rev-vdW-DF2 gives platinum ditelluride (space group No. 186) a density of states within about 0.2 eV of the Fermi level of 0.404 states/eV per atom.